Simulation summary

* LiBaSr3Bi3O12 in No. 166: optB88-vdW (remark: doubtful: it includes the strain energy of another functional's geometry) energy of mixing ΔE_mix (reference states: LiBa4Bi3O12 and LiSr4Bi3O12, both in space group Im-3m) 1.204 meV atom⁻¹